Zr₂NiPd [Amm2] by DFT (r2SCAN) -> imaginary part of the interband dielectric function at 3 eV 16, imaginary part of the interband dielectric function at 5 eV 11
Ag3ZrS4 [P-43m] by r2SCAN+rVV10 -> rigidity modulus 8.5 GPa, Young modulus 23.1 GPa, Poisson's ratio 0.36, ρ_calc 4.09 g/cm³, incompressibility K 26.7 GPa, universal anisotropy index A^U 5.4
MnNb₄O₁₂ [P1] by r2SCAN+U -> average electron effective mass 5.00 m0
Nb₃MoMn₈ [P1] by DFT (r2SCAN) -> rigidity modulus 96.0 GPa, Young modulus 226 GPa, Poisson's ratio 0.18, ρ_calc 7.84 g/cm³, incompressibility K 117 GPa, universal anisotropy index A^U 0.03